DFT results

* TiPtPd2 in P4/mmm, on the lattice of HfPtPd2: DFT (LDA) (remark: doubtful: the average over energy may be far from the value at the Fermi level itself, and can even change the other way) density of states N(E) averaged over approximately EF ± 0.2 eV 0.492 states/eV per atom, avg. Fermi velocity vF 2.148 10⁵ m/s